Calculated properties

r2SCAN+rVV10 run on Th(C2O4)2·4H2O (C2/c) finished: NN H–O separation = 0.97 angstrom, NN C–O separation = 1.24 angstrom, NN Th–O separation = 2.43 angstrom
DFT-r2SCAN run on Ba5ZnGa2 (I4/mcm) finished: d_NN(Ga–Ga) = 2.47 angstrom, NN Ba–Ga separation = 3.57 angstrom, NN Ba–Zn separation = 3.70 angstrom
DFT-r2SCAN run on ScRhSb (F-43m) finished: NN Rh–Sb separation = 2.72 angstrom, NN Sc–Rh separation = 2.72 angstrom
r2SCAN+U run on NiPd2F9 (P321) finished: NN Pd–F separation = 1.94 angstrom, NN Ni–F separation = 2.00 angstrom
DFT-r2SCAN run on Sc2Mn3Co (C2/m) finished: d_NN(Mn–Mn) = 2.50 angstrom, NN Mn–Co separation = 2.54 angstrom, NN Sc–Co separation = 2.87 angstrom
r2SCAN+rVV10 run on Ba4PAt3 (Cmmm) finished: NN Ba–P separation = 3.15 angstrom, NN Ba–At separation = 3.52 angstrom
DFT-r2SCAN run on BaLaCo4P4 (P4/mmm) finished: NN Co–P separation = 2.20 angstrom, NN La–P separation = 3.17 angstrom, NN Ba–P separation = 3.34 angstrom
DFT-r2SCAN run on K2CuH2F8 (P21/c) finished: NN H–F separation = 0.98 angstrom, NN Cu–F separation = 1.76 angstrom, NN K–F separation = 2.72 angstrom
DFT-r2SCAN run on Sr2Pt4ZnSb3 (P-4m2) finished: NN Pt–Sb separation = 2.62 angstrom, NN Pt–Zn separation = 2.62 angstrom, NN Sr–Pt separation = 3.49 angstrom
DFT-r2SCAN run on Mg4Pd3Ag (R-3m) finished: NN Mg–Pd separation = 2.71 angstrom, NN Mg–Ag separation = 2.78 angstrom
DFT-r2SCAN run on Ca3Ag4Si2 (C2/m) finished: NN Ag–Si separation = 2.49 angstrom, NN Ca–Ag separation = 3.11 angstrom
DFT-r2SCAN run on magnesium difluoride (MgF2) (Imma) finished: NN Mg–F separation = 1.87 angstrom
r2SCAN+U run on CuNiAlF6 (P-31c) finished: NN Al–F separation = 1.82 angstrom, NN Ni–F separation = 2.01 angstrom, NN Cu–F separation = 2.25 angstrom
DFT-r2SCAN run on Sr6RhZn2 (P21/c) finished: NN Sr–Rh separation = 2.89 angstrom, NN Sr–Zn separation = 3.30 angstrom
r2SCAN+U run on CuOsF7 (Imma) finished: NN Cu–F separation = 1.85 angstrom, NN Os–F separation = 1.86 angstrom
r2SCAN+rVV10 run on Sn3BrCl5 (C2/m) finished: NN Sn–Cl separation = 2.56 angstrom, NN Sn–Br separation = 2.90 angstrom
r2SCAN+U run on Na2BiPuO6 (R3) finished: NN Pu–O separation = 2.01 angstrom, NN Bi–O separation = 2.27 angstrom, NN Na–O separation = 2.33 angstrom
DFT-r2SCAN run on CaCrNb2N4 (Cmcm) finished: NN Cr–N separation = 1.87 angstrom, NN Nb–N separation = 2.03 angstrom, NN Ca–N separation = 2.41 angstrom
r2SCAN+rVV10 run on Ca5Ag2Bi5 (C2/m) finished: NN Ag–Bi separation = 2.83 angstrom, NN Ca–Ag separation = 3.06 angstrom, d_NN(Bi–Bi) = 3.16 angstrom, NN Ca–Bi separation = 3.19 angstrom
DFT-r2SCAN run on Ta4MoRh (P4/mmm) finished: NN Ta–Mo separation = 2.77 angstrom, NN Ta–Rh separation = 2.77 angstrom
DFT-r2SCAN run on NbPd4Cu5 (P-1) finished: d_NN(Cu–Cu) = 2.59 angstrom, NN Nb–Pd separation = 2.60 angstrom, NN Pd–Cu separation = 2.61 angstrom
DFT-r2SCAN run on MnPd3O8 (R-3m) finished: NN Mn–O separation = 1.90 angstrom, NN Pd–O separation = 2.01 angstrom
DFT-r2SCAN run on CaCu2Si8O20 (P-421c) finished: NN Si–O separation = 1.60 angstrom, NN Cu–O separation = 1.79 angstrom, NN Ca–O separation = 2.41 angstrom
DFT-r2SCAN run on CsCl-type HfPd finished: NN Hf–Pd separation = 2.87 angstrom
DFT-r2SCAN run on TbNiIn (P-62m) finished: NN Ni–In separation = 2.66 angstrom, NN Tb–Ni separation = 2.93 angstrom
DFT-r2SCAN run on MoMnNi6 (P4/mmm) finished: NN Mo–Ni separation = 2.51 angstrom, d_NN(Ni–Ni) = 2.51 angstrom, NN Mn–Ni separation = 2.53 angstrom
r2SCAN+rVV10 run on TlAc2PaS6 (R3) finished: NN Pa–S separation = 2.65 angstrom, NN Ac–S separation = 2.93 angstrom, NN Tl–S separation = 3.03 angstrom
DFT-r2SCAN run on CeZrN2Te (P21/m) finished: NN Zr–N separation = 2.10 angstrom, NN Ce–N separation = 2.25 angstrom, NN Zr–Te separation = 3.07 angstrom
DFT-r2SCAN run on Mg3Pd4In4 (Immm) finished: NN Pd–In separation = 2.71 angstrom, NN Mg–Pd separation = 2.78 angstrom
r2SCAN+rVV10 run on NpHI6 (C2/m) finished: NN H–I separation = 1.91 angstrom, NN Np–I separation = 2.88 angstrom
r2SCAN+U run on Gd2NiPtO6 (P21/c) finished: NN Pt–O separation = 2.02 angstrom, NN Ni–O separation = 2.03 angstrom, NN Gd–O separation = 2.27 angstrom
r2SCAN+U run on Ca2VWO6 (I4/m) finished: NN W–O separation = 1.90 angstrom, NN V–O separation = 1.97 angstrom, NN Ca–O separation = 2.44 angstrom